{"formula": "methylated amorphous SiO2 (a model of SiOCH), with 2.8 Si-CH3 and 1.4 OH per nm²", "case": "tricarbonyl(trimethylenemethane)ruthenium adsorbed on a full inhibitor layer of butylphosphonic acid (bound by BuPO3H2 + OH* → PC4H10O3* + H2O; 0.7 per nm²), 1.45 nm² cell, gas at 10 Pa", "xc": "transition-state theory on r2SCAN+rVV10", "remark": "not checked against measurements; one patch of a glass that a learned potential made; the slab may have a lower form; with estimated vibrations", "log10 of the fractional coverage of physisorbed or chemisorbed intact molecules in equilibrium with the gas at 250 °C, not counting reactions": -8.7}
{"formula": "amorphous Si3N4 with 4.3 NH2 and 4.3 NH per 100 Å² of surface", "case": "RuO4 adsorbed on a full inhibitor layer of 1,2,4-triazole (bound by triazole + NH2* → C2H2N3* + NH3; 3.4 per nm²), 1.16 nm² surface unit cell, gas-phase pressure of 10 Pa", "xc": "transition-state theory on optB88-vdW//r2SCAN+rVV10", "remark": "not checked against measurements; one patch of a glass that a learned potential made; the slab has a lower form; with estimated vibrations", "log10 of the fractional coverage of physisorbed or chemisorbed intact molecules in equilibrium with the gas at 250 °C, not counting reactions": -5.7}